Simulation summary

| Crystal | Symmetry | Case | Functional | Result |
|---|---|---|---|---|
| CoAg4Al3 | Pmm2, no. 25 | Fe incorporated on the Co sublattice (Fe_Co), 1 in 4 | PBEsol | a 2.929 Å; b 7.199 Å; unit-cell parameter c 5.780 Å; mean distance between the dopant and its 4 nearest neighbours 2.551 Å; per-atom volume change ΔV/V_0 0.459 % |
| Ni3Si (trinickel silicide) | Pm-3m, no. 221 | Ti incorporated on the Si sublattice (Ti_Si), 1 in 8 | r²SCAN | a 3.478 Å; mean distance between the dopant and its 12 nearest neighbours 2.494 Å; per-atom volume change ΔV/V_0 1.168 % |
| In2Ge2O7 (indium digermanate) | Fd-3m, no. 227 | Si incorporated on the Ge sublattice (Si_Ge), 1 in 8 | r²SCAN | a 9.700 Å; mean distance between the dopant and its 6 nearest neighbours 1.798 Å; per-atom volume change ΔV/V_0 -1.161 % |
| Co2AgAl | P3m1, no. 156 | - | r²SCAN | a 2.711 Å; unit-cell parameter c 8.434 Å; theoretical density 7.819 g/cm³; mean NN distance 2.517 Å; closest atom–atom distance 2.416 Å |
| Au3Ag | I4/mmm, no. 139 | - | r²SCAN | a 4.111 Å; unit-cell parameter c 8.265 Å; theoretical density 16.62 g/cm³; mean NN distance 2.907 Å; closest atom–atom distance 2.907 Å |
| CuGeNO | Pmc21 | - | r²SCAN | a 3.067 Å; b 6.755 Å; unit-cell parameter c 5.110 Å; theoretical density 5.213 g/cm³; mean NN distance 1.810 Å; closest atom–atom distance 1.760 Å |
| In4Ga3P6As | Imm2, no. 44 | Sb incorporated on the P sublattice (Sb_P) (site 6 of 6), 1 in 12 | r²SCAN | a 4.090 Å; b 4.082 Å; unit-cell parameter c 40.70 Å; mean distance between the dopant and its 4 nearest neighbours 2.668 Å; per-atom volume change ΔV/V_0 2.461 % |
| Ti2MoAu | Fm-3m, no. 225 | - | r²SCAN | a 6.349 Å |
| CrIr2Pd | R-3m, no. 166 | - | r²SCAN | a 2.687 Å; unit-cell parameter c 26.35 Å; theoretical density 16.41 g/cm³; mean NN distance 2.584 Å; closest atom–atom distance 2.549 Å |
| IrCo3Al4 | P4/mmm, no. 123 | - | PBEsol | a 4.061 Å; unit-cell parameter c 5.744 Å |
| CoAgCu4 | P4mm, no. 99 | - | r²SCAN | a 2.603 Å; unit-cell parameter c 10.98 Å |
| MgNi4Ga3 | R-3m, no. 166 | Si incorporated on the Ga sublattice (Si_Ga) (8-fold site), 1 in 12 | r²SCAN | a 4.098 Å; unit-cell parameter c 20.15 Å; mean distance between the dopant and its 8 nearest neighbours 2.374 Å; per-atom volume change ΔV/V_0 -0.370 % |
| Ta2MnOs | P4/mmm, no. 123 | - | r²SCAN | a 3.099 Å; unit-cell parameter c 6.274 Å; theoretical density 16.73 g/cm³; mean NN distance 2.670 Å; average distance from Ta to its 14 nearest neighbors 2.874 Å |
| Ba4Sn3O10 | I4/mmm | Bi substituting for Sn (site 1 of 2), 1 in 6 | r²SCAN | a 4.183 Å; unit-cell parameter c 30.07 Å; mean distance between the dopant and its 6 nearest neighbours 2.172 Å; per-atom volume change ΔV/V_0 2.757 % |
| CaPdAl2Si | Fmm2, no. 42 | - | r²SCAN | a 5.723 Å; b 5.728 Å; unit-cell parameter c 11.28 Å; theoretical density 4.105 g/cm³; mean NN distance 2.618 Å; average distance from Si to its 5 nearest neighbors 2.592 Å |
| ScPtSn | P63mc | - | r²SCAN | a 4.488 Å; unit-cell parameter c 6.933 Å; theoretical density 9.853 g/cm³; mean NN distance 2.738 Å; closest atom–atom distance 2.682 Å |